Q: What does transition-state theory on HSE06-D3(BJ)//r2SCAN+rVV10 (no better than guessing on published processes) give for the initial uptake of MoCl5 after the inhibitor acetic acid (100 Pa; a layer with a one-molecule gap in each cell wherever it stays) on H-passivated Si(100)-2×1 surface (one H per dimer atom) relative to amorphous SiO₂ with 4.1 OH groups per nm² (at 10 Pa precursor) (remark: r2SCAN+rVV10 missed its lab check on sticking probabilities; first steps on ideal surfaces, not a film's selectivity; one patch of a glass that a learned potential made; the slab has a lower form; this approach missed its lab check on selectivity)?
A: The log10 of the uptake rate on H-terminated Si over that on SiO2 (250 °C) is 4.4.